Simulation summary

| formula | system | method | nearest-neighbour distance from adsorbate Ni to surface Ni [angstrom] | closest Ni(ads)–Al(surf) contact [angstrom] | closest O(ads)–Al(surf) contact [angstrom] | longest intra-adsorbate C-C bond length [angstrom] | longest Ni-O bond length in the adsorbate [angstrom] | longest C-O bond length in the adsorbate [angstrom] |
|---|---|---|---|---|---|---|---|---|
| Ni(acac)2 adsorbed on Al/Ni-terminated NiAl(110) precovered with 3.0 C2H5 per nm² | 1.64 nm² cell, acac: acetylacetonate | rev-vdW-DF2 | 2.56 | 2.71 | 1.89 | 1.51 | 2.06 | 1.32 |